Computed values

Q: What does r²SCAN+rVV10//rev-vdW-DF2 give for the loss of one Cl atom from adsorbed MoCl5 to the Mo(321) surface, leaving MoCl4* and Cl*, at a chlorine precoverage of 7.2 atoms per nm² (surface cell area 1.11 nm²) (remark: the same calculation in rev-vdW-DF2 missed its lab check on clean surfaces' barriers; the layer rearranges into a higher form than its reference, and a lower one may exist; an adsorbed state may be short-lived; it may split as it lands; the barrier may be too high, as the path starts above the reactants' lowest state; no saddle was found on the path)?
A: The proposed-path peak energy vs. separately adsorbed products is 2.33 eV.